DFT results

## TiGa3 (Pm-3m, cubic), neutral Ti vacancy defect (v_Ti), 32-atom cell
DFT-PBEsol results
density of states within about 0.4 eV of the Fermi level: 0.452 states/eV per atom

## CaCdZn4Ge2 (R-3m), neutral Zn-on-Ge antisite, 32-atom cell
r²SCAN+SOC results
density of states within about 0.4 eV of the Fermi level: 0.310 states/eV per atom

## ZrTi2PdSi4 (Pm, monoclinic), substitutional Co impurity at the Pd site (Co_Pd), 1 in 4
DFT-PBE results
density of states within about 0.4 eV of the Fermi level: 0.613 states/eV per atom

## TiNb5Cr2C4 (Pm, monoclinic)
DFT-PBEsol results
density of states within about 0.4 eV of the Fermi level: 0.608 states/eV per atom

## Mo2Ta2S7Se (P3m1, trigonal)
SCAN results
remark: doubtful
density of states within about 0.4 eV of the Fermi level: 0.321 states/eV per atom

## Ba2FeNbO6 (P4/mmm), N substituting for O (next to 2 Nb), 8.33% N
DFT-PBEsol results
density of states within about 0.4 eV of the Fermi level: 0.222 states/eV per atom
spin polarisation near the Fermi level: -33.43 %
net spin moment of the cell: 7.225 μB
largest spin moment on one atom: 3.041 μB

## ZrNbMo2S8 (P3m1, trigonal)
PBE+D3(BJ) results
density of states within about 0.4 eV of the Fermi level: 0.282 states/eV per atom

## α′-Ag3In
r²SCAN+rVV10 results
remark: doubtful
density of states within about 0.4 eV of the Fermi level: 0.302 states/eV per atom

## beta-tin Si (I41/amd, tetragonal), neutral C interstitial (C_i), 32-atom cell
PBE+D3(BJ) results
density of states within about 0.4 eV of the Fermi level: 0.361 states/eV per atom

## Ti4MoAl3 (Cm, monoclinic), under -3% of biaxial strain in the (100) plane (on the ordered crystal's own axes)
RPBE results
density of states within about 0.4 eV of the Fermi level: 0.926 states/eV per atom

## TaSiAs (P4/nmm, tetragonal), neutral H interstitial (H_i), 24-atom cell
DFT-PBE results
density of states within about 0.4 eV of the Fermi level: 0.259 states/eV per atom

## V2MnFe (P4/mmm, tetragonal)
DFT-PBEsol results
density of states within about 0.4 eV of the Fermi level: 0.899 states/eV per atom
spin polarisation near the Fermi level: 29.15 %
largest spin moment on one atom: 0.674 μB

## YAg4In (F-43m, cubic)
DFT-PBE results
remark: doubtful
density of states within about 0.4 eV of the Fermi level: 0.138 states/eV per atom

## Mg3Ni3As4 (R3m), Al substituting for Mg, 1 in 9
DFT-r2SCAN results
density of states within about 0.4 eV of the Fermi level: 0.421 states/eV per atom

## FeCo3PtNi3 (P-4m2, tetragonal)
DFT (LDA) results
density of states within about 0.4 eV of the Fermi level: 1.172 states/eV per atom
spin polarisation near the Fermi level: -47.62 %
largest spin moment on one atom: 2.606 μB

## ScBAs2 (Cm), neutral O interstitial, 36-atom cell
DFT-PBEsol results
density of states within about 0.4 eV of the Fermi level: 0.254 states/eV per atom

## TiWAl6 (P4/mmm), neutral W vacancy, 32-atom cell
revPBE results
density of states within about 0.4 eV of the Fermi level: 0.291 states/eV per atom

## TaPt3SSe7 (P3m1, trigonal), neutral Pt vacancy defect (v_Pt) (site 3 of 3), 36-atom cell
DFT-PBE results
density of states within about 0.4 eV of the Fermi level: 0.471 states/eV per atom

## YZrRu2Cu2 (P3m1)
DFT-PBEsol results
density of states within about 0.4 eV of the Fermi level: 0.884 states/eV per atom

## Ta3Nb (Fm-3m, cubic)
DFT-PBE results
density of states within about 0.4 eV of the Fermi level: 1.342 states/eV per atom
energy of mixing from Ta and Nb in the Im-3m structure: 0.624 meV/atom

## SnWTe4 (P-6m2, hexagonal)
LDA+SOC results
density of states within about 0.4 eV of the Fermi level: 0.421 states/eV per atom

## TiP-type ZrAs, neutral As vacancy defect (v_As) (site 2 of 2), 32-atom cell
DFT-PBEsol results
density of states within about 0.4 eV of the Fermi level: 0.402 states/eV per atom

## PtPdSi2 (P21/m, monoclinic), substitutional Cd impurity at the Pd site (Cd_Pd), under -3% of biaxial strain in the (010) plane (on the ordered crystal's own axes), 1 in 8
DFT-PBEsol results
density of states within about 0.4 eV of the Fermi level: 0.260 states/eV per atom

## VSe2, substitutional As impurity at the Se site (As_Se) in a sheet, 4.17% As
PW91 results
density of states within about 0.4 eV of the Fermi level: 0.587 states/eV per atom
spin polarisation near the Fermi level: 58.15 %
net spin moment of the cell: 11.9 μB
largest spin moment on one atom: 1.220 μB

## Ni6MnSe8 (Fm-3m, cubic)
DFT-PBE results
density of states within about 0.4 eV of the Fermi level: 0.772 states/eV per atom
spin polarisation near the Fermi level: 1.83 %
largest spin moment on one atom: 2.792 μB

## NaAu2 (P63/mmc, hexagonal)
DFT-PBE results
density of states within about 0.4 eV of the Fermi level: 0.241 states/eV per atom

## Nb2CN (Pm, monoclinic)
DFT-r2SCAN results
density of states within about 0.4 eV of the Fermi level: 0.343 states/eV per atom

## VMoSTe3 (P3m1, trigonal), substitutional As impurity at the Te site (As_Te) (site 2 of 3), 1 in 12
rVV10 results
density of states within about 0.4 eV of the Fermi level: 0.408 states/eV per atom
spin polarisation near the Fermi level: -1.56 %
net spin moment of the cell: 3.022 μB
largest spin moment on one atom: 0.818 μB

## NbWSe4 (P-6m2, hexagonal), neutral W on the Nb site (W_Nb), 24-atom cell
rev-vdW-DF2 results
remark: doubtful
density of states within about 0.4 eV of the Fermi level: 0.312 states/eV per atom

## Heusler MnCo2Si (Fm-3m)
DFT-PBE results
density of states within about 0.4 eV of the Fermi level: 0.354 states/eV per atom
spin polarisation near the Fermi level: 66.72 %
largest spin moment on one atom: 2.851 μB
measured: ordered moment 3.57 μB (Heusler, for Mn)

## Ti2NbAl9 (C2/m, monoclinic), neutral Al vacancy defect (v_Al) (site 5 of 5), 36-atom cell
vdW-DF-cx results
density of states within about 0.4 eV of the Fermi level: 0.453 states/eV per atom

## Fe3Sn (Fm-3m, cubic), substitutional As impurity at the Sn site (As_Sn), 1 in 8
DFT (LDA) results
density of states within about 0.4 eV of the Fermi level: 0.933 states/eV per atom
spin polarisation near the Fermi level: -24.34 %
net spin moment of the cell: 45.85 μB
largest spin moment on one atom: 2.535 μB